Simulation summary

With r2SCAN meta-GGA, we obtain for Er2(C2O4)(HPO3)2·4H2O (P-1) (remark: 4f levels left out) a calculated min. direct gap of 4.33 eV. Calculations on Y4Rh2Cu (R-3m) with r2SCAN meta-GGA yield a reflectance at a wavelength of 450 nm of 39 %, a reflectance at a wavelength of 550 nm of 44 %, a reflectance at a wavelength of 633 nm of 55 % and a reflectance at a wavelength of 650 nm of 57 %. With r2SCAN meta-GGA, we obtain for CaZr3N4 (P63/mmc) a partial DOS of Ca 3d states at EF per eV and Ca atom of 0.14, a partial DOS of Zr 4d states at EF per eV and Zr atom of 0.39 and a partial DOS of N 2p states at EF per eV and N atom of 0.073. With HSE06 hybrid DFT, we obtain for orthorhombic AgF₄Tl (#65) a calculated min. direct gap of 1.44 eV, a bandgap calculated with spin–orbit coupling (SOC) of 1.40 eV and a calculated smallest same-k valence-to-conduction gap with SOC of 1.40 eV.